Calculations on AuAg4Sr (F-43m, No. 216) with r²SCAN yield a unscreened plasma energy of free electrons of 4.67 eV, a lowest plasmon of 9.20 eV, a plasmonic quality −ε1/ε2 at 633 nm of 0.94, a sunlight absorbed by an opaque piece of 32 %, a daylight through a 10 nm film of 38 % and a mean interband ε2 from 800 to 2500 nm of 34.
With r²SCAN, we obtain for Al2Cu2PdNiTi2 (P-4m2, No. 115) a unscreened plasma energy of free electrons of 3.17 eV, a lowest plasmon of 15.61 eV, a sunlight absorbed by an opaque piece of 48 %, a daylight through a 10 nm film of 31 %, a width of hyperbolic range of 0.00 eV and a mean interband ε2 from 800 to 2500 nm of 34.